Computed values

RbLi2VO4 [I-42m, #121]; PET-MAD-S 1.6 (machine-learned potential); shear modulus (Hill average): 21.83 GPa; Young's modulus (Hill average): 57.87 GPa; elastic constant C11: 90.34 GPa; elastic constant C12: 58.51 GPa; elastic constant C13: 29.48 GPa; elastic constant C33: 86.80 GPa
GaAlN2 [Pmmn, #59], +4.5% shear, axes [010] and [001]; DFT-PBEsol; energy relative to the unstrained cell: 14.33 meV/atom; shear stress: 11.52 GPa